Computed values

Crystal	Symmetry	System	Method	sub-direct-gap refractive index n(589 nm)	Birefringence at 589 nm (if below the direct band gap)
ordered MgTe0.8S0.2	I-4m2, no. 119	gap: G0W0, wavelength: 589, thickness: 500	r2SCAN with independent particles and G0W0's gap, at 589 nm	2.20	0.024
Zn2GeO4	R-3	gap: own, wavelength: 589, thickness: 500	r2SCAN with independent particles and r2SCAN's gap, at 589 nm	1.89	0.029
pyrochlore In2Mn2O7	-	gap: HSE06, wavelength: 589, thickness: 200	r2SCAN+U with independent particles and HSE06's gap, at 589 nm	2.61	0.000
barium zinc oxide (BaZn2O3)	Immm, no. 71	gap: HSE06, wavelength: 589, thickness: 500	r2SCAN with independent particles and HSE06's gap, at 589 nm	2.046	0.009
strontium yttrium oxide	Pnma, no. 62	gap: HSE06, wavelength: 589, thickness: 500	r2SCAN with independent particles and HSE06's gap, at 589 nm	1.934	0.037
SrZrO3	Pnma	gap: HSE06, wavelength: 589, thickness: 500	r2SCAN with independent particles and HSE06's gap, at 589 nm	2.018	0.010
silicon disulfide	Fdd2, no. 43	gap: HSE06, wavelength: 589, thickness: 500	r2SCAN with independent particles and HSE06's gap, at 589 nm	2.27	0.067
Ga2TeS2	I41md, no. 109	gap: G0W0, wavelength: 589, thickness: 500	r2SCAN with independent particles and G0W0's gap, at 589 nm	2.48	0.013